Computed values

- Cd2Ni3SiTi3 (space group Amm2): DFT (LDA) density of states within about 0.4 eV of the Fermi energy 0.779 states/eV per atom
- Ca3NP (space group Pm-3m): MACE-MPA-0 (machine-learned potential) bulk modulus 69 GPa
- MnP2V (space group Pmn21): AM05 density of states within about 0.2 eV of the Fermi energy 0.751 states/eV per atom
- Al5P3Sb2 (space group I-4m2): DFT-PBE calculated min. direct gap 0.887 eV